Simulation summary

[r2SCAN with HSE06 band edges] Zr3Ba4O10 (I4/mmm, #139), vacancy on the Ba sublattice (V_Ba), site 4e at 0 0 0.3 (remark: further charges may be stable): emission bandwidth at 300 K for electron capture by a center of charge -1 = 0.68 eV
[r2SCAN+rVV10 with HSE06 band edges] TlCuThSe3 (Cmcm), N on Se's site, site 8f at 0 0.37 0.57 (remark: further charges may be stable): transition level ε(0/−1) measured from the VBM = 0.42 eV, transition level ε(0/−1) measured down from the CBM = 1.84 eV